Simulation summary

compound & space group & system & theory & remark & result \\
\hline
Nb2MnCoSb2 & R3m, no. 160 & - & SevenNet-0 (machine-learned potential) & without LO-TO splitting & highest zone-center phonon 229 cm⁻¹ \\
SnSi2C3 & P63mc, no. 186 & - & GLLB-SC & - & electron effective mass 0.65 electron masses \\
MnFe2Ni9 & P-3m1, no. 164 & - & MEAM (force field) & without LO-TO splitting & highest zone-center phonon 309 cm⁻¹ \\
InGaAsSb & Pmm2, no. 25 & - & PBEsol & - & lattice constant a 4.287 Å; lattice constant b 4.326 Å; lattice constant c 6.124 Å; density 5.574 g/cm³; mean distance to the nearest neighbour 2.582 Å; shortest distance from As to its first shell of neighbours 2.523 Å \\
HfZrGe2O8 & C222, no. 21 & - & CHGNet 0.3.0 (machine-learned potential) & - & bulk modulus 166 GPa \\
BaZrO2Cl2 & P4mm, no. 99 & under 8 GPa & GLLB-SC & doubtful & hole mass (harmonic mean over directions) 1.956 m_e \\
Mo4As3P & C2, no. 5 & (100) biaxial strain, ε = -1% & LDA & - & density of states within about 0.2 eV of the Fermi level 0.639 states/eV per atom; energy relative to the unstrained cell 4.659 meV/atom; mean in-plane stress, positive in tension -4.822 GPa \\
TiSiO4 & P63mc & on the lattice of SnSiO4 & AM05 & - & calculated smallest direct gap 3.604 eV \\
Na2TaNbO6 & P4/mmm, no. 123 & - & PBE & doubtful: it includes the strain energy of another functional's geometry & energy relative to the Pm structure 5.61 meV/atom \\
WSTe & R3m & - & PBE0@PBE & - & calculated smallest direct gap 2.789 eV \\
Li3Pb & Fm-3m & - & PBEsol & - & elastic constant C44 33.80 GPa; Poisson's ratio (Hill average) 0.234 \\
Ta3CN2 & Amm2, no. 38 & - & PBE & - & volume 11.6 Å³ per atom \\
LiScF4 & R-3m, no. 166 & +1.5% shear deformation between [0001] and [1-100] & PBEsol & doubtful & hole mass (harmonic mean over directions) 2.330 m_e \\
Sc2LuAlO6 & P-6m2, no. 187 & under 3 GPa & PBEsol & - & volume 11.6 Å³ per atom \\
CrO & P42/mmc & - & SCAN & - & calculated band gap 1.65 eV \\
Hg2Zn2SeTe3 & Pm, no. 6 & (001) biaxial strain, ε = -2% & PBE & - & lattice constant a 7.567 Å; lattice constant b 4.360 Å; lattice constant c 15.01 Å; density 6.761 g/cm³; mean distance to the nearest neighbour 2.642 Å; shortest distance from Zn to its first shell of neighbours 2.477 Å \\